DFT results

We ran scalar-relativistic r2SCAN on a pair of neutral O and P atoms in vacuum (lowest electronic state found) and found that its energy of the next electron configuration found above the lowest (0.125 Å apart) is 0.66 eV, its energy of the next electron configuration found above the lowest (0.15 Å apart) is 0.35 eV and its energy of the next electron configuration found above the lowest (0.7 Å apart) is 0.92 eV.
We ran PBEsol on r2SCAN geometries on Mn replacing N in WN [Pm-3m, cubic] (remark: not checked against measurements) and found that its solution energy (against bulk Mn and N2) is 1.73 eV.
We ran DD-r2SCAN on substitutional Rh in C [Fd-3m, cubic] (in its lowest form at each charge) (remark: the spin is unsure) and found that its transition level above valence band (0/-1) is 4.42 eV, its pressure coefficient of the transition level's height above the valence band (0/-1) is 4 meV/GPa and its pressure coefficient of the transition level's depth below the conduction band (0/-1) is 1 meV/GPa.
When ThCr2Si2-type LaIr$_2$Si$_2$ (r2SCAN structure) is calculated with LAK, the product ρλ of resistivity and mean free path (constant mean free path, along a) is 27.3 ×10⁻¹⁶ Ω m², the product ρλ of resistivity and mean free path (constant mean free path, along c) is 11.8 ×10⁻¹⁶ Ω m² and the product ρλ of resistivity and mean free path (constant mean free path, from the conductivity's mean over directions) is 19.0 ×10⁻¹⁶ Ω m².
We ran transition-state theory on ωB97M-V//r2SCAN+rVV10 on the reaction Ru(tmm)(CO)3 → Ru(tmm)(CO)2* + CO (Ru(tmm)(CO)3 = tricarbonyl(trimethylenemethane)ruthenium) at a full inhibitor layer of CF3COOH (bound by CF3COOH + OH* → C2O2F3* + H2O; 3.4 per nm²), less one molecule per cell, on amorphous SiO2 with 4.1 OH per nm² (1.45 nm² cell, gas at 10 Pa) (remark: not checked against measurements; an unconfirmed saddle; one patch of a glass that a learned potential made; the slab has a lower form; with estimated vibrations) and found that its log10 of the rate constant of the reaction from the adsorbed state in s⁻¹ (250 °C) is -4.6.
We ran B2GP-PLYP-D3(BJ)//ωB97X-D3(BJ) on the gas-phase dissociative ionization e⁻ + FeCp(CO)2 → Fe(CO)2⁺ + Cp + 2 e⁻ (remark: not checked against measurements; spin-contaminated) and found that its thermochemical threshold energy at 0 K is 10.82 eV.
When an N atom (bonded to 3 C and Al) of intact adsorbed AlH3(NMe3) on bare NiSi(010), in the setting Pnma, whose b is the shortest axis (coverage 0.89 per nm²) is calculated with r2SCAN ΔSCF on r2SCAN+rVV10 geometries (remark: not checked against measurements; the thin slab distorts; the surface is metastable, as it has a lower form; at best metastable, as a reacted form is lower), the initial-state part of the N 1s shift (relative to N bonded to 3 C and Al in gaseous AlH3(NMe3), after adding the adsorbate-free surface's work function) is 2.06 eV.
We ran r2SCAN + T-matrix and Boltzmann transport on P replacing O in ZnInGaO$_4$ [R3m, rhombohedral] (ordered model, (3 Ga + 1 Zn)-coordinated O site, charge +1, P relaxed off the site, no free-carrier scattering, 1e20 defects/cm³, averaged over directions) (remark: this method missed its lab check on dopants that give free carriers; the defect's scattering is probably a little low; the real, disordered material conducts heat much less well) and found that its lattice thermal conductivity at 300 K (with only the defect's force-constant change) is 18.9 W/(m K).
When AlN [P63mc] (wurtzite structure, in shear on (0001) along [1-100], other stresses relaxed) is calculated with r2SCAN, the strain normal to the plane (at 1.4% shear strain) is 0.0 %, the strain normal to the plane (at 3.5% shear strain) is 0.1 %, the strain normal to the plane (at 7% shear strain) is 0.3 %, the strain normal to the plane (at 10.5% shear strain) is 0.6 %, the strain normal to the plane (at 14% shear strain) is 0.9 % and the strain normal to the plane (at 17.5% shear strain) is 1.3 %.
When Ag on Ga's site in β-Ga2O3 [C2/m] (on the Ga site with 6 O neighbours at a mean 2.00 Å, net spin 1 μB at charge +1 and 2 μB at charge 0) is calculated with r2SCAN (remark: such barriers missed their lab check, and real ones can be far lower), the classical capture barrier from the configuration-coordinate curves (electron capture at charge +1) is 0.66 eV and the Marcus capture barrier (electron capture at charge +1) is 0.97 eV.
We ran r2SCAN on an O vacancy near the interface of ZrO2/SiO2 on Si(001) (0.1 Å into the amorphous SiO2 from interface 1, the upper (001) face of Si against SiO2, at a site bonded to 2 Si) (remark: one site in one model; shallow levels aren't counted) and found that its stable charge across the gap of Si is 0.00 e.
We ran HSE06 on r2SCAN geometries on an O atom (bonded to 1 In, 2 Ga and 1 Zn; 2.97 Å from the defect) at interstitial H (charge -1; as a hydroxyl; nearest metals Zn at 2.4 Å, In at 2.7 Å, In at 2.8 Å, Ga at 2.9 Å and In at 3.1 Å) in a-In–Ga–Zn–O with cation ratio In:Ga:Zn = 2:2:1 (remark: such values missed their lab check; a learned potential made the glass; metals trap two of the electrons, and in HSE06 such forms are almost never as stable as charge +1) and found that its quadrupole coupling C_Q of ¹⁷O is -2.64 MHz.